Calculated properties

[r²SCAN+D3(BJ)] C28H24N2O4S4 [P-1], at 3 GPa: lattice constant a = 4.467 Å, lattice constant b = 10.54 Å, lattice constant c = 12.14 Å, density = 1.769 g/cm³, mean distance to the nearest neighbour = 1.200 Å, shortest distance from H to its first shell of neighbours = 1.077 Å
[DFT (r2SCAN)] cubic NiSrO₃: lattice constant a = 3.803 Å, density = 5.868 g/cm³, mean distance to the nearest neighbour = 2.059 Å
[HSE06+D3] C7H6Cl4N2O2 [Cc]: lattice constant a = 5.645 Å, lattice constant b = 17.64 Å, lattice constant c = 11.31 Å, density = 1.726 g/cm³, mean distance to the nearest neighbour = 1.267 Å, β of the conventional cell = 93.82 °
[DFT-PBEsol] PdZrMg [P-62m]: lattice constant a = 7.390 Å, lattice constant c = 3.524 Å, density = 6.633 g/cm³, mean distance to the nearest neighbour = 2.722 Å